Calculated properties

Within ωB97X-D3(BJ), the gas-phase abstraction GeH4 + Cl → GeH3 + HCl is found to have a length of the newly formed Cl–H bond in the second product of 1.28 Å, a Mayer's bond order for the new chlorine-hydrogen bond in the second-listed product of 0.99 and a Hirshfeld charge at the Cl center of the second product of -0.13 e.
the reactant complex of the gas-phase oxidative addition MoCp(CO)(NO) + HCl → MoHCpCl(CO)(NO) (S = 0) was studied in ωB97X-D3(BJ), where its Cl–H distance (bond broken in the reaction) equals 1.29 Å, its Mayer bond order for the chlorine–hydrogen bond that undergoes cleavage in the reaction equals 0.94, its separation of the molybdenum and chlorine atoms between which the reaction forms a bond equals 2.53 Å, its Mo-Cl Mayer bond order (bond formed by the reaction) equals 0.40, its separation of the molybdenum and hydrogen atoms between which the reaction forms a bond equals 3.17 Å and its Mo-H Mayer bond order (bond formed by the reaction) equals 0.00.
TS(MoI4 + HCl → MoHClI4, gas-phase oxidative addition) (via the spin-singlet route) was studied in ωB97X-D3(BJ), where its length of the breaking Cl–H bond equals 1.69 Å, its Mayer bond order of the breaking Cl–H bond equals 0.27, its Mo-Cl distance (forming bond) equals 2.47 Å, its Mayer bond order of the forming Mo-Cl bond equals 0.80, its Mo-H distance (forming bond) equals 1.67 Å and its Mayer bond order of the forming Mo-H bond equals 0.60.
the reactant complex of the gas-phase oxidative addition Ir(acac) + HCl → IrH(acac)Cl (singlet; acac: acetylacetonate) was studied in ωB97X-D3(BJ), where its Cl–H distance (bond broken in the reaction) equals 1.29 Å, its Mayer bond order for the chlorine–hydrogen bond that undergoes cleavage in the reaction equals 0.93, its separation of the iridium and chlorine atoms between which the reaction forms a bond equals 2.35 Å, its Ir-Cl Mayer bond order (bond formed by the reaction) equals 0.50, its separation of the iridium and hydrogen atoms between which the reaction forms a bond equals 2.80 Å and its Ir-H Mayer bond order (bond formed by the reaction) equals 0.00.
the transition state of the gas-phase oxidative addition CoCp(CO) + HCl → CoHCpCl(CO) (triplet PES) was studied in ωB97X-D3(BJ), where its length of the breaking Cl–H bond equals 1.82 Å, its Mayer bond order of the breaking Cl–H bond equals 0.22, its Co-Cl distance (forming bond) equals 2.27 Å, its Mayer bond order of the forming Co-Cl bond equals 0.79, its Co-H distance (forming bond) equals 1.49 Å and its Mayer bond order of the forming Co-H bond equals 0.62.
the formation of IrH(CH2CHCH2)Cl(CO)3 from Ir(CH2CHCH2)(CO)3 and HCl by gas-phase oxidative addition was studied in ωB97X-D3(BJ) (remark: the path may end in a higher isomer of the product), where its product Cl-H distance for the bond that was broken equals 4.02 Å, its Mayer bond index for the cleaved Cl-H bond in the product equals 0.10, its distance between the newly bonded Ir and Cl atoms in the product equals 2.43 Å, its Mayer bond order (MBO) of the newly formed Ir–Cl bond in the product equals 0.63, its distance between the newly bonded Ir and H atoms in the product equals 1.59 Å and its Mayer bond order (MBO) of the newly formed Ir–H bond in the product equals 0.79.